DFT results

crystal & symmetry & theory & bulk modulus K [GPa] \\
\hline
MnPtBi & F-43m & r2SCAN+rVV10 & 108 \\
WMoN$_4$H$_4$ & P$\bar{6}$m2 & r2SCAN+rVV10 & 100 \\
K$_2$Cu$_2$TiS$_4$ & P4$_2$/mcm & r2SCAN & 37 \\
Ba$_2$Sr$_3$O(O$_2$)$_4$ & P1 & r2SCAN & 74 \\